DFT results

tetragonal SnSc2ZnN4 (I-4), in the unit cell of ZnAl2SnN4 / PBEsol / minimum optical phonon frequency ω_min at the Γ point (imaginary modes negative): 136.2 1/cm / mean electronic dielectric constant ε∞: 6.737 / direction-averaged n(0): 2.596 / birefringence Δn (ne − no): -0.014
Cu4HfTe4 (I-42m) / PET-OMAD-S (machine-learned potential) / single-crystal elastic constant C44: 28.84 GPa / Poisson's ratio (Hill): 0.302 / longitudinal acoustic velocity (polycrystalline average): 3.567 km s⁻¹ / S-wave velocity of the polycrystalline material: 1.899 km s⁻¹ / Debye temperature from elastic constants: 218.9 K
trigonal Sn6SSe4Te (P3m1) / r²SCAN (remark: without LO-TO splitting) / highest phonon wavenumber at q = 0 (without LO–TO splitting): 207 1/cm
orthorhombic Mo2NbHfC4 (Cmmm) / HSE06 / theoretical VBM–CBM gap: 0.00 eV
orthorhombic IrCrSe (Cmcm) / HSE06+D3(BJ) / DOS near EF (about ±0.2 eV): 0.242 states/eV per atom
orthorhombic InGa3AsBi3 (Amm2), (001) biaxial strain, ε = -0.5% / r²SCAN / minimum optical phonon frequency ω_min at the Γ point (imaginary modes negative): 30.44 1/cm
tetragonal PbPtAl2Sr (I4mm) / MACE-MPA-0 (machine-learned potential) / arithmetic mean of the Voigt and Reuss shear moduli: 16.97 GPa / aggregate Young's modulus Y (VRH): 45.94 GPa / single-crystal elastic constant C11: 78.87 GPa / single-crystal elastic constant C12: 24.71 GPa / single-crystal elastic constant C13: 50.38 GPa / single-crystal elastic constant C33: 65.97 GPa
monoclinic AcLaLi4K2As4 (C2/m), (001) biaxial strain, ε = +0.5% / HSE06 / theoretical lowest direct bandgap: 1.511 eV
orthorhombic aluminum orthoniobate (Pnc2), uniaxial strain ∥ [100]: +2.4% / LDA / theoretical VBM–CBM gap: 2.93 eV
cubic TaLi3Se4 (P-43m) / HSE06 / theoretical lowest direct bandgap: 3.853 eV / hole eff. mass (directional harmonic avg.): 1.545 mₑ
tetragonal Ir2LaGeSi (I4mm) / HSE12s / theoretical VBM–CBM gap: 0.00 eV
monoclinic Ge4S2SeTe (Cm) / PBEsol / ΔEf: -0.21 eV per atom
monoclinic ZnAg2GeS3Te (Cm), in the unit cell of Ag2ZnSnS3Te / HSE06 / theoretical lowest direct bandgap: 1.008 eV
monoclinic TlGaMgSe2Te2 (C2) / r²SCAN / average distance from the Tl site to its 4 nearest neighbors: 2.786 Å
trigonal Zn2InNi2Ca (P-3m1) / PBEsol / single-crystal elastic constant C33: 72.88 GPa / single-crystal elastic constant C44: 35.83 GPa / Poisson's ratio (Hill): 0.281 / longitudinal acoustic velocity (polycrystalline average): 4.319 km s⁻¹ / S-wave velocity of the polycrystalline material: 2.383 km s⁻¹ / Debye temperature from elastic constants: 307.5 K
full-Heusler AlCo2Mn, (001) biaxial strain, ε = +0.8% / HSE12s (remark: doubtful; without LO-TO splitting) / highest phonon wavenumber at q = 0 (without LO–TO splitting): 267 1/cm
PbSiS4 (I-4) / GLLB-SC / electron effective mass m*: 0.82 mₑ
rhombohedral B12SiC (R3m) / PET-OMat-S (machine-learned potential) / incompressibility: 200 GPa
trigonal aluminum orthoarsenate (P3121) / r²SCAN / theoretical lowest direct bandgap: 5.083 eV
cubic NbFeF6 (Fm-3m) / PBEsol / incompressibility: 86 GPa
tetragonal AlAg2BSe4 (I-4) / r²SCAN / static k value: 9.4
orthorhombic Zn2LiNaRb2Se4 (C222) / vdW-DF2 / electron effective mass m*: 0.17 mₑ
tetragonal In3NaP2Se2 (P-4m2) / PBEsol / average volume per atom: 27.8 Å³/atom
TiAl2Si (I-4m2), on the lattice of ZrAl2Si / PBEsol (remark: doubtful) / direction-averaged Drude plasma frequency: 2.199 eV / unscreened plasma frequency along c: 1.679 eV / direction-averaged ρλ: 34.77 10⁻¹⁶ Ω m² / c-axis resistivity–mean free path product: 50.92 10⁻¹⁶ Ω m²